Computed values

Q: What does hybrid DFT (HSE06) give for Ta_Hf–Ca_Hf in m-HfO₂ (charge -2, spin 1/2, about C1 symmetry, nucleus: Hf with 7 O at 2.06 to 2.25 Å, 3.43 Å from the atom with the most spin) (remark: hardly checked against measurements for such a metal; the isotropic part lacks core polarization)?
A: The hafnium-177 hyperfine interaction tensor eigenvalue closest to zero is 9.19 MHz, the ¹⁷⁷Hf A-tensor eigenvalue of intermediate magnitude is 9.42 MHz and the principal component of A(¹⁷⁷Hf) with the largest absolute value is 10.3 MHz.